Relaxed structures from a DFT study of N on O's site next to N on O's site in HfO2 (Pca21); at a 4-fold site of O

They can include metastable forms, forms that only their symmetry keeps from distorting, and reference structures, such as a clean host or a free molecule. Many lattices were held, and may come from another functional. Learned potentials proposed many of the starting structures, and made any amorphous part.

A supercell with the defect (32 Hf, 2 N and 62 O atoms, charge +4), relaxed in r2SCAN:
96
Lattice="10.4922 0 0 0 5.0301 10.1176 5.2461 -10.0602 0" pbc="T T T"
Hf 10.649 -8.965 0.022
Hf 10.653 -3.839 0.012
Hf 8.063 -1.165 0
Hf 13.092 -6.427 0.196
Hf 8.117 -6.294 0.164
Hf 5.332 -3.394 0.601
O 6.644 -5.059 1.137
O 3.969 -4.878 1.072
O 1.379 -0.14 1.242
O 9.254 0.221 1.245
O 11.864 -5.2 1.305
O 9.336 -4.848 1.324
O 6.6 -0.254 1.336
O 3.975 0.209 1.334
O 6.023 -7.805 1.704
O 11.293 -7.846 1.731
O 11.278 -2.774 1.719
O 3.59 -2.303 1.681
O 8.613 -2.179 1.773
O 8.614 -7.198 1.913
O 13.851 -7.247 1.874
O 6.042 -2.794 2.31
Hf 5.103 -6.177 2.462
Hf 12.922 -3.844 2.505
Hf 10.307 -1.15 2.52
Hf 10.381 -6.22 2.592
Hf 7.844 -3.863 2.606
Hf 7.683 1.121 2.596
Hf 2.421 1.165 2.574
Hf 5.044 -1.029 2.722
O 6.546 -5.278 3.701
O 3.901 -4.798 3.673
O 11.768 -5.201 3.795
O 9.164 -4.863 3.832
O 1.196 -0.178 3.771
O 9.082 0.177 3.813
O 6.475 -0.176 3.948
O 3.807 0.214 3.88
O 15.044 -7.167 4.281
O 12.399 -2.833 4.267
O 9.782 -2.164 4.318
O 9.819 -7.221 4.383
O 1.899 2.137 4.379
O 7.152 2.169 4.362
O 7.279 -2.948 4.503
O 4.542 -2.109 4.488
Hf 5.454 -3.904 4.934
Hf 8.048 -6.229 5.043
Hf 13.31 -6.174 4.991
Hf 10.595 1.174 5.028
Hf 10.664 -3.841 5.068
Hf 2.708 -1.168 5.085
Hf 8.055 -1.187 5.15
Hf 5.418 1.208 5.2
O 14.503 -4.824 6.239
O 6.636 -5.292 6.28
O 11.867 -5.246 6.297
O 9.251 -4.83 6.329
O 11.796 -0.203 6.314
O 3.948 0.145 6.424
O 9.24 0.229 6.37
O 6.634 -0.235 6.584
O 5.934 -3.032 6.8
O 3.247 -2.236 6.838
O 0.63 2.195 6.837
O 8.575 2.917 6.832
O 11.18 -2.871 6.878
O 8.601 -2.181 6.9
O 5.994 2.201 6.91
O 3.342 2.844 6.864
Hf 5.003 -1.482 7.412
Hf 15.558 -6.116 7.544
Hf 7.715 -3.89 7.531
Hf 2.254 1.261 7.501
Hf 10.309 -6.173 7.562
Hf 12.894 -3.94 7.559
Hf 10.289 -1.193 7.631
Hf 7.773 1.311 7.634
N 4.328 0.805 8.549
O 6.465 -5.156 8.848
O 14.36 -4.808 8.825
N 5.327 0.349 8.773
O 11.716 -5.291 8.862
O 9.059 -4.804 8.879
O 11.783 -0.194 8.872
O 8.946 0.113 8.91
O 7.026 -2.637 9.238
O 4.419 -2.003 9.325
O 1.905 2.193 9.347
O 9.71 2.808 9.305
O 12.385 -2.981 9.381
O 4.52 2.943 9.403
O 9.813 -2.19 9.475
O 7.067 2.117 9.524
Hf 5.407 -3.799 10.084
Hf 2.753 3.898 10.11

A supercell with the defect (32 Hf, 2 N and 62 O atoms, charge +4), relaxed in HSE06:
96
Lattice="10.4922 0 0 0 5.0301 10.1176 5.2461 -10.0602 0" pbc="T T T"
Hf 10.651 -8.958 0.025
Hf 10.656 -3.83 0.022
Hf 8.064 -1.173 0.009
Hf 2.756 -1.136 0.002
Hf 13.072 -6.45 0.231
Hf 8.118 -6.298 0.167
Hf 5.328 -3.393 0.608
O 6.655 -5.048 1.147
O 3.981 -4.891 1.082
O 1.395 -0.127 1.246
O 9.271 0.206 1.249
O 11.875 -5.181 1.311
O 9.344 -4.858 1.326
O 6.616 -0.225 1.344
O 3.993 0.204 1.34
O 6.043 -7.789 1.692
O 11.341 -7.795 1.684
O 11.294 -2.76 1.707
O 3.598 -2.312 1.677
O 8.629 -2.192 1.761
O 13.881 -7.271 1.864
O 8.639 -7.214 1.897
O 6.062 -2.766 2.28
Hf 5.108 -6.18 2.471
Hf 12.925 -3.838 2.52
Hf 10.31 -1.156 2.528
Hf 10.383 -6.216 2.598
Hf 7.843 -3.86 2.61
Hf 7.689 1.124 2.609
Hf 2.426 1.169 2.579
Hf 5.048 -1.029 2.728
O 6.537 -5.265 3.709
O 3.895 -4.808 3.68
O 11.762 -5.193 3.802
O 9.155 -4.873 3.836
O 1.187 -0.167 3.772
O 9.072 0.166 3.818
O 3.795 0.201 3.879
O 6.461 -0.162 3.956
O 12.385 -7.88 4.349
O 15.033 -7.178 4.271
O 12.385 -2.824 4.26
O 9.771 -2.176 4.308
O 9.811 -7.234 4.368
O 1.89 2.148 4.365
O 7.265 -2.937 4.487
O 4.533 -2.124 4.463
Hf 5.452 -3.905 4.943
Hf 13.308 -6.178 5
Hf 10.593 1.174 5.028
Hf 8.048 -6.233 5.052
Hf 10.659 -3.839 5.078
Hf 2.708 -1.171 5.088
Hf 8.05 -1.194 5.158
Hf 5.41 1.211 5.211
O 14.513 -4.838 6.244
O 6.647 -5.286 6.29
O 11.871 -5.24 6.305
O 9.258 -4.842 6.339
O 11.802 -0.195 6.313
O 3.955 0.124 6.426
O 9.247 0.219 6.372
O 6.637 -0.231 6.594
O 5.945 -3.024 6.789
O 3.26 -2.258 6.815
O 0.635 2.206 6.821
O 3.353 2.825 6.848
O 8.581 2.906 6.822
O 11.185 -2.861 6.864
O 8.606 -2.192 6.889
O 5.998 2.204 6.908
Hf 4.995 -1.499 7.413
Hf 7.715 -3.889 7.544
Hf 2.236 1.269 7.499
Hf 10.308 -6.18 7.577
Hf 15.556 -6.118 7.553
Hf 12.889 -3.938 7.566
Hf 10.285 -1.197 7.636
Hf 7.779 1.312 7.636
N 4.325 0.806 8.541
O 14.346 -4.821 8.829
N 5.304 0.345 8.778
O 11.705 -5.282 8.87
O 6.452 -5.143 8.854
O 9.049 -4.815 8.885
O 11.761 -0.174 8.874
O 8.929 0.101 8.909
O 7.018 -2.63 9.234
O 4.4 -2.013 9.314
O 1.893 2.21 9.33
O 9.699 2.796 9.293
O 12.366 -2.964 9.355
O 4.513 2.933 9.406
O 9.797 -2.201 9.459
O 7.058 2.124 9.514
Hf 5.408 -3.794 10.096

A supercell with the defect (32 Hf, 2 N and 62 O atoms, charge +4), relaxed in PBEsol:
96
Lattice="10.4922 0 0 0 5.0301 10.1176 5.2461 -10.0602 0" pbc="T T T"
Hf 10.652 -8.971 0.005
Hf 10.649 -3.839 0.008
Hf 8.115 -6.302 0.165
Hf 13.046 -6.474 0.253
Hf 5.325 -3.404 0.602
O 3.961 -4.892 1.087
O 6.648 -5.057 1.151
O 1.381 -0.137 1.248
O 11.859 -5.176 1.315
O 9.335 -4.85 1.33
O 6.597 -0.237 1.344
O 3.982 0.214 1.339
O 9.255 0.219 1.251
O 11.371 -7.775 1.645
O 6.049 -7.794 1.691
O 11.284 -2.764 1.713
O 3.598 -2.304 1.667
O 8.614 -2.177 1.768
O 13.887 -7.268 1.9
O 8.643 -7.213 1.903
O 6.048 -2.789 2.306
Hf 5.112 -6.172 2.461
Hf 12.928 -3.837 2.506
Hf 10.309 -1.15 2.52
Hf 10.386 -6.211 2.59
Hf 7.844 -3.862 2.605
Hf 7.689 1.11 2.604
Hf 2.423 1.163 2.575
Hf 5.043 -1.03 2.72
O 6.551 -5.277 3.711
O 3.903 -4.799 3.68
O 11.773 -5.198 3.798
O 9.167 -4.865 3.835
O 1.2 -0.179 3.779
O 9.085 0.177 3.823
O 3.811 0.215 3.889
O 6.475 -0.178 3.957
O 12.388 -7.888 4.345
O 15.052 -7.165 4.287
O 12.396 -2.831 4.263
O 9.777 -2.164 4.311
O 9.821 -7.226 4.37
O 1.9 2.138 4.373
O 7.279 -2.948 4.502
O 4.532 -2.119 4.466
Hf 5.455 -3.903 4.934
Hf 8.051 -6.229 5.041
Hf 13.316 -6.177 4.985
Hf 10.601 1.173 5.032
Hf 10.666 -3.839 5.064
Hf 2.715 -1.17 5.089
Hf 8.056 -1.188 5.157
Hf 5.417 1.204 5.207
O 14.504 -4.825 6.244
O 6.637 -5.292 6.287
O 11.864 -5.253 6.296
O 9.249 -4.828 6.33
O 11.802 -0.206 6.323
O 3.956 0.136 6.434
O 9.247 0.226 6.381
O 6.637 -0.231 6.6
O 5.934 -3.025 6.792
O 3.259 -2.242 6.832
O 0.633 2.196 6.835
O 8.576 2.913 6.823
O 11.184 -2.87 6.864
O 8.602 -2.183 6.899
O 5.997 2.202 6.909
O 3.347 2.838 6.852
Hf 5.004 -1.483 7.446
Hf 15.556 -6.117 7.544
Hf 7.708 -3.89 7.528
Hf 12.895 -3.945 7.547
Hf 2.254 1.255 7.507
Hf 10.306 -6.174 7.553
Hf 10.291 -1.194 7.633
Hf 7.772 1.31 7.641
N 4.314 0.847 8.532
O 14.353 -4.813 8.831
N 5.293 0.337 8.796
O 11.713 -5.303 8.866
O 6.46 -5.149 8.854
O 9.055 -4.811 8.881
O 11.767 -0.189 8.885
O 8.946 0.109 8.922
O 7.004 -2.62 9.217
O 12.367 -2.982 9.337
O 4.39 -2.016 9.347
O 1.895 2.202 9.341
O 9.699 2.804 9.295
O 4.514 2.931 9.392
O 9.797 -2.202 9.462
O 7.061 2.109 9.524
Hf 5.402 -3.793 10.085
Hf 2.748 3.898 10.109
Hf 8.061 3.86 10.116

A supercell with the defect (32 Hf, 2 N and 62 O atoms, charge +4), relaxed in RPBE:
96
Lattice="10.4922 0 0 0 5.0301 10.1176 5.2461 -10.0602 0" pbc="T T T"
Hf 10.646 -8.972 0.021
Hf 13.121 -6.397 0.14
Hf 8.113 -6.289 0.155
Hf 5.341 -3.38 0.608
O 6.626 -5.069 1.119
O 3.956 -4.854 1.051
O 1.359 -0.157 1.234
O 9.235 0.241 1.236
O 11.851 -5.231 1.287
O 9.325 -4.835 1.318
O 6.578 -0.298 1.325
O 3.949 0.22 1.326
O 5.998 -7.825 1.716
O 11.258 -2.794 1.73
O 3.578 -2.285 1.695
O 11.225 -7.921 1.801
O 8.587 -2.16 1.793
O 8.577 -7.17 1.934
O 13.81 -7.212 1.878
Hf 5.097 -6.171 2.443
O 6.008 -2.832 2.371
Hf 12.917 -3.853 2.482
Hf 10.302 -1.145 2.509
Hf 10.38 -6.229 2.581
Hf 7.848 -3.869 2.601
Hf 7.679 1.121 2.577
Hf 2.413 1.162 2.566
Hf 5.039 -1.022 2.721
O 6.561 -5.3 3.686
O 3.911 -4.781 3.657
O 11.779 -5.212 3.78
O 9.182 -4.852 3.824
O 1.208 -0.192 3.765
O 9.093 0.19 3.804
O 6.494 -0.195 3.943
O 3.82 0.235 3.879
O 15.062 -7.149 4.286
O 12.421 -2.848 4.275
O 9.801 -2.144 4.334
O 9.834 -7.204 4.404
O 1.914 2.115 4.403
O 7.174 2.15 4.38
O 7.308 -2.974 4.536
O 4.562 -2.076 4.543
Hf 5.459 -3.9 4.916
Hf 8.05 -6.228 5.03
Hf 13.313 -6.172 4.975
Hf 10.595 1.175 5.023
Hf 10.672 -3.84 5.056
Hf 2.704 -1.163 5.082
Hf 8.06 -1.183 5.143
Hf 5.428 1.204 5.189
O 14.488 -4.8 6.227
O 6.62 -5.306 6.262
O 11.86 -5.255 6.284
O 9.243 -4.815 6.315
O 11.782 -0.215 6.312
O 3.937 0.175 6.425
O 9.228 0.243 6.367
O 6.629 -0.242 6.578
O 5.913 -3.055 6.822
O 8.563 2.937 6.844
O 11.165 -2.891 6.902
O 3.213 -2.2 6.875
O 8.587 -2.16 6.925
O 5.99 2.198 6.913
O 11.107 2.176 6.86
O 3.324 2.872 6.886
Hf 5.004 -1.471 7.396
Hf 10.309 -6.166 7.546
Hf 15.559 -6.111 7.53
Hf 7.716 -3.893 7.514
Hf 2.268 1.257 7.498
Hf 12.896 -3.945 7.551
Hf 10.291 -1.191 7.626
Hf 7.769 1.312 7.629
N 4.346 0.804 8.564
O 6.482 -5.176 8.838
O 14.378 -4.792 8.817
N 5.366 0.35 8.77
O 11.731 -5.305 8.852
O 9.073 -4.786 8.871
O 11.815 -0.216 8.86
O 8.964 0.126 8.908
O 7.044 -2.654 9.247
O 4.457 -1.982 9.331
O 9.726 2.824 9.319
O 12.413 -3.009 9.426
O 1.925 2.165 9.37
O 4.532 2.954 9.404
O 9.842 -2.167 9.505
O 7.083 2.102 9.539
Hf 5.412 -3.802 10.067
Hf 10.65 1.181 10.113
Hf 2.752 3.899 10.099
Hf 8.065 3.87 10.107
